Computed values

Q: What does r²SCAN+U give for rhombohedral Ni2FeRhO6 (R3) (T/K = 300)?
A: The median mean free path of heat carriers is 54 nm, the median v_g of heat-carrying phonons is 3.6 km s⁻¹ and the median heat-carrier lifetime is 12 ps.

Task: estimate the DFT-r2SCAN result for monoclinic Na5AmO6 (C2/m) (T/K = 300).
Answer: median mean free path of heat carriers 10 nm, median v_g of heat-carrying phonons 2.8 km s⁻¹ and median heat-carrier lifetime 4.4 ps

Q: What does r²SCAN+rVV10 give for 3R-molybdenum sulfoselenide (R3m) (T/K = 600)?
A: The median mean free path of heat carriers is 65 nm, the median v_g of heat-carrying phonons is 3.2 km s⁻¹ and the median heat-carrier lifetime is 14 ps.

Task: estimate the DFT-r2SCAN result for tetragonal TiFe4Si3 (P4/mmm) (T/K = 300).
Answer: median mean free path of heat carriers 35 nm, median v_g of heat-carrying phonons 3.9 km s⁻¹ and median heat-carrier lifetime 11 ps

Task: estimate the r²SCAN+U result for orthorhombic AlMoO4 (Cmmm) (T/K = 300).
Answer: median mean free path of heat carriers 32 nm, median v_g of heat-carrying phonons 4.5 km s⁻¹ and median heat-carrier lifetime 5.9 ps

Q: What does r²SCAN+U give for orthorhombic SrLaCoO4 (Cmcm) (T/K = 300)?
A: The median mean free path of heat carriers is 20 nm, the median v_g of heat-carrying phonons is 3.4 km s⁻¹ and the median heat-carrier lifetime is 6.2 ps.

Task: estimate the r²SCAN+rVV10 result for sanguite (potassium trichloridocuprate(II)) (T/K = 300).
Answer: median mean free path of heat carriers 7.1 nm, median v_g of heat-carrying phonons 1.7 km s⁻¹ and median heat-carrier lifetime 4.1 ps

Task: estimate the DFT-r2SCAN result for tetragonal Ga2SiS (I-42d) (T/K = 600).
Answer: median mean free path of heat carriers 81 nm, median v_g of heat-carrying phonons 3.0 km s⁻¹ and median heat-carrier lifetime 27 ps

Q: What does DFT-r2SCAN give for orthorhombic Rh2O3 (dirhodium trioxide) (Pbcn) (T/K = 600)?
A: The median mean free path of heat carriers is 46 nm, the median v_g of heat-carrying phonons is 3.7 km s⁻¹ and the median heat-carrier lifetime is 11 ps.

Task: estimate the DFT-r2SCAN result for orthorhombic praseodymium scandium oxide (T/K = 300).
Answer: median mean free path of heat carriers 80 nm, median v_g of heat-carrying phonons 3.3 km s⁻¹ and median heat-carrier lifetime 20 ps

Task: estimate the DFT-r2SCAN result for cubic Ca2NF (calcium nitride fluoride) (Fd-3m) (T/K = 300).
Answer: median mean free path of heat carriers 43 nm, median v_g of heat-carrying phonons 4.1 km s⁻¹ and median heat-carrier lifetime 11 ps

Q: What does r²SCAN+rVV10 give for chalcopyrite silver gallium ditelluride (T/K = 300)?
A: The median mean free path of heat carriers is 43 nm, the median v_g of heat-carrying phonons is 1.5 km s⁻¹ and the median heat-carrier lifetime is 23 ps.

Task: estimate the r²SCAN+rVV10 result for cubic ordered Mg0.25Cd0.75Te (P-43m) (T/K = 300).
Answer: median mean free path of heat carriers 130 nm, median v_g of heat-carrying phonons 1.6 km s⁻¹ and median heat-carrier lifetime 93 ps

Task: estimate the DFT-r2SCAN result for ruarsite (RuAsS) (P21/c) (T/K = 300).
Answer: median mean free path of heat carriers 110 nm, median v_g of heat-carrying phonons 3.6 km s⁻¹ and median heat-carrier lifetime 27 ps

Q: What does r²SCAN+rVV10 give for L-antimony(III) oxide fluoride (Pnma) (T/K = 300)?
A: The median mean free path of heat carriers is 5.5 nm, the median v_g of heat-carrying phonons is 2.2 km s⁻¹ and the median heat-carrier lifetime is 2.4 ps.

Task: estimate the r²SCAN+rVV10 result for monoclinic Ge3AsP2 (C2/m) (T/K = 300).
Answer: median mean free path of heat carriers 110 nm, median v_g of heat-carrying phonons 2.3 km s⁻¹ and median heat-carrier lifetime 43 ps

Q: What does DFT-r2SCAN give for rhombohedral CdCN2 (cadmium carbodiimide) (R-3m) (T/K = 300)?
A: The median mean free path of heat carriers is 32 nm, the median v_g of heat-carrying phonons is 3.0 km s⁻¹ and the median heat-carrier lifetime is 9.8 ps.

Q: What does DFT-r2SCAN give for Y2MnS4 (Fd-3m) (at 300 K)?
A: The median mean free path of heat carriers is 130 nm, the median v_g of heat-carrying phonons is 2.6 km s⁻¹ and the median heat-carrier lifetime is 53 ps.

Task: estimate the DFT-r2SCAN result for orthorhombic ScIn2S4 (Imma) (T/K = 300).
Answer: median mean free path of heat carriers 19 nm, median v_g of heat-carrying phonons 1.9 km s⁻¹ and median heat-carrier lifetime 7.6 ps

Q: What does DFT-r2SCAN give for orthorhombic ordered Mg0.5Hg0.5S (Pna21) (T/K = 300)?
A: The median mean free path of heat carriers is 17 nm, the median v_g of heat-carrying phonons is 1.5 km s⁻¹ and the median heat-carrier lifetime is 12 ps.

Q: What does DFT-r2SCAN give for tetragonal Li2CaGeO4 (lithium calcium germanate) (I-42m) (T/K = 300)?
A: The median mean free path of heat carriers is 20 nm, the median v_g of heat-carrying phonons is 3.6 km s⁻¹ and the median heat-carrier lifetime is 5.1 ps.

Task: estimate the r²SCAN+rVV10 result for Ba3Se2S (P-3m1) (at 600 K).
Answer: median mean free path of heat carriers 15 nm, median v_g of heat-carrying phonons 1.8 km s⁻¹ and median heat-carrier lifetime 8.1 ps

Q: What does DFT-r2SCAN give for tetragonal ZnGa2Se4 (zinc selenogallate) (P-42m) (T/K = 300)?
A: The median mean free path of heat carriers is 86 nm, the median v_g of heat-carrying phonons is 2.1 km s⁻¹ and the median heat-carrier lifetime is 37 ps.

Q: What does DFT-r2SCAN give for AgAlGeO4 (I-4) (at 300 K)?
A: The median mean free path of heat carriers is 15 nm, the median v_g of heat-carrying phonons is 2.1 km s⁻¹ and the median heat-carrier lifetime is 8.2 ps.

Q: What does r²SCAN+rVV10 give for rhombohedral KGdTe2 (R-3m) (T/K = 300)?
A: The median mean free path of heat carriers is 21 nm, the median v_g of heat-carrying phonons is 1.4 km s⁻¹ and the median heat-carrier lifetime is 14 ps.

Q: What does r²SCAN+rVV10 give for triclinic GaPSe3S (P1) (T/K = 300)?
A: The median mean free path of heat carriers is 52 nm, the median v_g of heat-carrying phonons is 2.1 km s⁻¹ and the median heat-carrier lifetime is 24 ps.

Task: estimate the DFT-r2SCAN result for Zn3MnSe4 (I-42m) (at 300 K).
Answer: median mean free path of heat carriers 180 nm, median v_g of heat-carrying phonons 2.3 km s⁻¹ and median heat-carrier lifetime 64 ps

Q: What does DFT-r2SCAN give for SrSc2O4 (Cmcm) (at 300 K)?
A: The median mean free path of heat carriers is 32 nm, the median v_g of heat-carrying phonons is 3.8 km s⁻¹ and the median heat-carrier lifetime is 7.4 ps.

Q: What does r²SCAN+rVV10 give for orthorhombic K2PrBr5 (Pnma) (T/K = 300)?
A: The median mean free path of heat carriers is 12 nm, the median v_g of heat-carrying phonons is 1.5 km s⁻¹ and the median heat-carrier lifetime is 7.1 ps.

Task: estimate the r²SCAN+rVV10 result for Ba2InTiS5 (Cmc21) (at 600 K).
Answer: median mean free path of heat carriers 16 nm, median v_g of heat-carrying phonons 2.3 km s⁻¹ and median heat-carrier lifetime 4.9 ps

Task: estimate the r²SCAN+U result for Li2Fe(SO4)2 (P21/c) (at 300 K).
Answer: median mean free path of heat carriers 9.5 nm, median v_g of heat-carrying phonons 2.8 km s⁻¹ and median heat-carrier lifetime 3.2 ps

Task: estimate the DFT-r2SCAN result for Gd2W3O12 (C2/c) (at 300 K).
Answer: median mean free path of heat carriers 21 nm, median v_g of heat-carrying phonons 2.0 km s⁻¹ and median heat-carrier lifetime 8.9 ps